bond scission of adsorbed C<sub>2</sub>H<sub>2</sub> that gives CHC* and H* on rhodium (100)
functional: rev-vdW-DF2
remark: this method missed its lab check
E<sub>TS</sub> − E<sub>IS</sub>, with the adsorbed reactant as initial state: 0.79 eV
transition-state energy relative to the gas-phase reactant: -2.55 eV

decomposition of SiCl<sub>4</sub>* to SiCl<sub>3</sub>* + Cl* over silicon-terminated CoSi<sub>2</sub>(111) with preadsorbed cobalt (5.4 atoms/nm²), A = 1.12 nm²
functional: optB88-vdW//rev-vdW-DF2
remark: the same calculation in rev-vdW-DF2 missed its lab check on clean surfaces' barriers; the program warned about an electronic state; the saddle is mainly another motion than the bond's breaking
E<sub>TS</sub> − E<sub>IS</sub>, with the adsorbed reactant as initial state: 0.27 eV
transition-state energy relative to the gas-phase reactant: -0.79 eV

reaction O2* → 2 O* on Ru(10-15) precovered with 0.6 cymene per nm², 1.69 nm² cell, cymene: p-cymene
functional: RPBE//rev-vdW-DF2
remark: an adsorbed state may be short-lived; it may split as it lands; the search may have missed a lower arrangement of the layer
E<sub>TS</sub> − E<sub>IS</sub>, with the adsorbed reactant as initial state: 0.20 eV

dissociation of AlH(CH<sub>3</sub>)<sub>2</sub>* into Al(CH<sub>3</sub>)<sub>2</sub>* and H* on the Al-terminated Al<sub>3</sub>Ta(110) surface precovered with 17.2 Al atoms/nm², A = 1.4 nm²
functional: rev-vdW-DF2
remark: this method missed its lab check on clean surfaces' barriers
E<sub>TS</sub> − E<sub>IS</sub>, with the adsorbed reactant as initial state: 0.42 eV
E<sub>TS</sub> − E(separately adsorbed products): 0.38 eV
transition-state energy relative to the gas-phase reactant: -0.73 eV
change in apparent activation energy relative to the clean surface, both measured from the gas phase: 0.52 eV

dissociation of adsorbed Hf(NH<sub>3</sub>)I<sub>3</sub> into adsorbed Hf(NH<sub>2</sub>)I<sub>3</sub> and H on the Hf/N-terminated HfN(100) surface
functional: RPBE//rev-vdW-DF2
remark: the barrier may be too low, as DFT didn't follow the whole path
E<sub>TS</sub> − E<sub>IS</sub>, with the adsorbed reactant as initial state: 0.42 eV

the reaction Ni(Me-amd)2* → Ni(CH3NC(CH3)NCH2)(Me-amd)* + H* on Ni/Si-terminated NiSi(111) precovered with 3.9 CH3 per nm², 1.54 nm² cell, Me-amd: N,N'-dimethylacetamidinate
functional: rev-vdW-DF2
remark: this method missed its lab check on clean surfaces' barriers; the layer rearranges into a higher form than its reference, and a lower one may exist
E<sub>TS</sub> − E<sub>IS</sub>, with the adsorbed reactant as initial state: 0.94 eV
transition-state energy relative to the gas-phase reactant: -2.25 eV
change in apparent activation energy relative to the clean surface, both measured from the gas phase: 1.22 eV

Al(C<sub>2</sub>H<sub>5</sub>)<sub>3</sub>* → Al(C<sub>2</sub>H<sub>5</sub>)<sub>2</sub>* + C<sub>2</sub>H<sub>5</sub>* on Al-terminated Al<sub>3</sub>Ti(110) with 17.1 preadsorbed Al atoms/nm², A = 1.4 nm²
functional: optB88-vdW//rev-vdW-DF2
remark: the same calculation in rev-vdW-DF2 missed its lab check on clean surfaces' barriers; the surface itself rearranges
E<sub>TS</sub> − E<sub>IS</sub>, with the adsorbed reactant as initial state: 0.10 eV
transition-state energy relative to the gas-phase reactant: -0.96 eV

reaction Al(dmap)Cl* → AlCl* + dmap* on Al-terminated NiAl(100), dmap: 1-dimethylamino-2-propoxide
functional: r2SCAN+rVV10//rev-vdW-DF2
remark: the same calculation in rev-vdW-DF2 missed its lab check; DFT didn't follow the whole path
E<sub>TS</sub> − E<sub>IS</sub>, with the adsorbed reactant as initial state: 0.93 eV

CH<sub>3</sub>CH<sub>2</sub>OH(a) → CH<sub>3</sub>CHOH(a) + H(a) on the Ir(111) surface with a preadsorbed chlorine density of 7.8 atoms/nm², A = 1.03 nm²
functional: optB88-vdW//rev-vdW-DF2
remark: the same calculation in rev-vdW-DF2 missed its lab check on clean surfaces' barriers; the layer rearranges into a higher form than its reference, and a lower one may exist; the search may have missed a lower arrangement of the layer; the barrier may be too low, as DFT didn't follow the whole path
E<sub>TS</sub> − E<sub>IS</sub>, with the adsorbed reactant as initial state: 1.07 eV

transfer of one hydrogen atom from SiH<sub>2</sub>Cl<sub>2</sub>* to the surface, leaving SiHCl<sub>2</sub>*, on CoSi(100) (Co/Si-terminated, 3.4 preadsorbed CO/nm²), A = 1.17 nm²
functional: rev-vdW-DF2
remark: this method missed its lab check on clean surfaces' barriers
E<sub>TS</sub> − E<sub>IS</sub>, with the adsorbed reactant as initial state: 0.31 eV
E<sub>TS</sub> − E(separately adsorbed products): 0.23 eV
transition-state energy relative to the gas-phase reactant: -1.45 eV

splitting of Ni(C<sub>2</sub>H<sub>5</sub>)Cl* into NiCl* and C<sub>2</sub>H<sub>5</sub>* on the Ni<sub>2</sub>Al<sub>3</sub>(10-11) surface with aluminum as the outermost layer
functional: RPBE//rev-vdW-DF2
E<sub>TS</sub> − E<sub>IS</sub>, with the adsorbed reactant as initial state: 0.59 eV

decomposition of SiH<sub>3</sub>Cl* to SiH<sub>2</sub>Cl* + H* over silicon-terminated NiSi<sub>2</sub>(111) with preadsorbed chlorine (9.5 atoms/nm²), A = 1.15 nm²
functional: optB88-vdW//rev-vdW-DF2
remark: the same calculation in rev-vdW-DF2 missed its lab check on clean surfaces' barriers; the surface itself rearranges; the layer rearranges into a higher form than its reference, and a lower one may exist
E<sub>TS</sub> − E<sub>IS</sub>, with the adsorbed reactant as initial state: 1.90 eV
E<sub>TS</sub> − E(separately adsorbed products): 1.20 eV
transition-state energy relative to the gas-phase reactant: 1.56 eV